Simulation summary

With r²SCAN + Boltzmann transport with a constant mean free path, we obtain for AlNiHf (space group P-62m) (r2SCAN-relaxed structure) (remark: not checked against measurements) a transverse orbital magnetoresistance Δρ/ρ at Bλ = 100 T nm (averaged over three axes) of 1.2 %, a transverse orbital magnetoresistance Δρ/ρ at Bλ = 1000 T nm (averaged over three axes) of 41 %, an ordinary (orbital) longitudinal magnetoresistance averaged over three axes at a field–mean-free-path product of 100 T nm of 0.48 % and an ordinary (orbital) longitudinal magnetoresistance averaged over three axes at a field–mean-free-path product of 1000 T nm of 12 %.

With DFT-HSE06, we obtain for an N-vacancy defect near the interface of pseudomorphically strained Al0.25Ga0.75N on GaN(0001) (depth 1.6 Å in GaN, interface 1 = Ga-polar (0001) GaN meeting Al0.25Ga0.75N, 4 Ga nearest neighbours) (remark: one site in one model; this method missed its lab check) an a_iso (69Ga, atom with the most spin, q = 0) of 839.8 MHz.